With r2SCAN+rVV10 with HSE06 band edges, we obtain for C at the Sb position in ordered GaSb0.75As0.25 [No. 121] (4d (0, 0.5, 0.25), growth limit minimizing the defect's ΔH_f) a defect formation energy at the valence band maximum (q = 0) of 2.22 eV and a defect formation energy at the valence band maximum (q = -1) of 2.24 eV.
Calculations on F on Te's site next to a vacancy of Cd in zinc-blende CdTe [F-43m] with HSE yield an E_bind (positive means attraction) for E_F at the VBM of 0.69 eV, an E_bind (positive means attraction) for E_F at midgap of 1.10 eV, an E_bind (positive means attraction) for E_F at the CBM of 1.01 eV and an E_bind (positive means attraction) for neutral defects of 1.72 eV.